According to r2SCAN+rVV10, a surface Pt atom (bonded to H and 9 Pt; 0.1 Å above the adsorbate-free surface's top heavy atom; one of 3 alike) beside the adsorbed product of the step H2O → OH* + H* (H2O dissociates at a bond to H) on uncovered (111) face of platinum (0.94 nm⁻² coverage) (remark: the program warned about the relaxation's electronic state; the product may have lower forms) has an internuclear distance of the platinum-hydrogen bond of 1.84 Å, a shortest Pt-Pt bond distance of 2.72 Å and a largest bonded Pt–Pt distance of 2.86 Å.